When an O atom (bonded to 2 Ga and 1 Zn; 2.83 Å from the defect) at an O vacancy holding two H (charge +2; as one H on metal and a hydroxyl; the missing O was bonded to 3 Ga; nearest metals Ga at 1.8 Å, Ga at 2.4 Å, Ga at 2.8 Å, Ga at 2.9 Å and Ga at 3.1 Å) in amorphous In-Ga-Zn oxide (In:Ga:Zn = 1:4:1) is calculated with LAK on r2SCAN geometries (remark: such values missed their lab check; a learned potential made the glass), the electric quadrupole coupling constant C_Q of the O-17 nucleus is 4.88 MHz.
We ran rev-vdW-DF2 on the band of the wag of SiH2 bonded to two Si (one mode per cell) at the reacting site before the step H* + H* → H2(g) (with both atoms from the first of two neighbouring top atoms that aren't dimerised (SiH-H and GeH-H); each site atom also has an outer H) on H-terminated Si(001)-(2×1) (2.4 nm² cell) (remark: not checked against measurements) and found that its infrared band strength per cell for out-of-plane polarisation is 0.0 km/mol.
When Al-terminated RuAl(100) with an adlayer of AlCl (1.07 nm² cell) is calculated with optB88-vdW//rev-vdW-DF2 (remark: not checked against measurements; at best metastable in rev-vdW-DF2), the E$_{ads}$ per adsorbate at 11.2 nm⁻² (average, negative = bound) is -1.39 eV.
We ran ωB97M-V//ωB97X-D3(BJ) on the gas-phase dissociative electron attachment e⁻ + Mo(acac) → Mo⁻ + acac (acac: acetylacetonato) (remark: not checked against measurements; a ground state's spin is unsure) and found that its 0 K thermochemical threshold energy is 2.52 eV.
We ran RPBE-D3(0) on r2SCAN+rVV10 geometries on one CO molecule on free-standing monolayer h-BN with a triangular nine-atom hole (six B and three N) whose 9 rim atoms each carry one H (remark: r2SCAN+rVV10 missed its lab check on the few such cases measured; partly strain, at r2SCAN+rVV10's lattice constant) and found that its barrier to pass through the sheet from its deepest physisorption well is 0.15 eV and its energy needed to climb from the intrapore minimum to the highest point on the way through is 0.152 eV.
We ran rev-vdW-DF2 on substitutional S at the Nb site 4.1 Å below the Si-terminated NbSi$_{2}$(10-12) surface (S relaxes off the site) (remark: this method missed its lab check on pure metals) and found that its E$_{f}$(S_Nb) referenced to H$_{2}$S(g) − H$_{2}$(g) and solid Nb is 3.76 eV.
We ran LAK on r2SCAN geometries on a Zn atom (bonded to 4 O and 1 H; to 5 O without the defect; 1.87 Å from the defect) at an O vacancy holding one H (charge -1; as H on metal; the missing O was bonded to 1 In, 1 Ga and 2 Zn; nearest metals Zn at 2.0 Å, In at 2.1 Å, Zn at 2.3 Å, Ga at 2.4 Å and Zn at 2.9 Å) in non-crystalline In–Ga–Zn oxide with [In]:[Ga]:[Zn] = 5:1:6 (remark: such values missed their lab check; a learned potential made the glass; it may ionize in a larger cell; metals trap two of the electrons, and in HSE06 such forms are almost never as stable as charge +1) and found that its ⁶⁷Zn quadrupolar coupling constant C_Q is -13.1 MHz.
When the gas-phase dissociative ionization e⁻ + SiEt2 → SiEt⁺ + C2H5 + 2 e⁻ is calculated with r2SCAN-D4//ωB97X-D3(BJ) (remark: not checked against measurements), the 0 K thermochemical threshold energy is 9.56 eV.
We ran transition-state theory on HSE06-D3(BJ)//r2SCAN+rVV10 on the reaction BuSH → SBu* + H* (by S-H scission; BuSH = butanethiol) on a-HfO$_{2}$ with a surface OH coverage of 6.7 per nm² (1.19 nm² cell, gas at 10 Pa) (remark: r2SCAN+rVV10 missed its lab check on sticking probabilities; one patch of a glass that a learned potential made; the product can fall back, so it assumes a further step that takes 1 s; the product is barely a minimum; with estimated vibrations) and found that its log10 of the net turnover frequency in s⁻¹ at 150 °C, neglecting competing reactions is -2.7, its log10 of the net turnover frequency in s⁻¹ at 250 °C, neglecting competing reactions is -4.5, its log10 of the net turnover frequency in s⁻¹ at 350 °C, neglecting competing reactions is -6.1 and its log10 of the net turnover frequency in s⁻¹ at 450 °C, neglecting competing reactions is -7.2.
We ran scalar-relativistic r2SCAN on a single gas-phase pair of neutral Te and Cs atoms (lowest electronic state found, relative to the separate atoms) (remark: not checked against measurements) and found that its energy relative to the separated atoms at R = 1.4 Å is 78.73 eV, its energy relative to the separated atoms at R = 1.5 Å is 55.92 eV, its energy relative to the separated atoms at R = 1.6 Å is 39.43 eV, its energy relative to the separated atoms at R = 1.8 Å is 19.53 eV, its energy relative to the separated atoms at R = 2 Å is 9.033 eV and its energy relative to the separated atoms at R = 2.2 Å is 3.458 eV.
We ran ωB97M-V/SMD//B3LYP-D4 with no outer waters on [Pb(C$_{2}$O$_{4}$)(H$_{2}$O)$_{2}$](aq) (distorted seesaw, singlet, ligand bound by 2 carboxyl O; ligand, in any protonation state: oxalate) and found that its Pb charge in Knizia's intrinsic atomic orbital scheme is 1.36 e, its intrinsic atomic orbital charge on the oxalate ligand is -1.60 e, its average intrinsic atomic orbital (IAO) charge per coordinated water molecule is 0.12 e and its highest IAO charge on any H atom is 0.430 e.
When S/h-BN (one atom on a free-standing monolayer with a single N vacancy) (the relaxed defect's two sides differ, and one is called the upper) is calculated with r2SCAN+rVV10 (remark: barely checked against measurements), the energy released on binding the free atom at its most stable site is 6.01 eV and the energy relative to an adatom on the pristine sheet (at its deepest site) is -5.27 eV.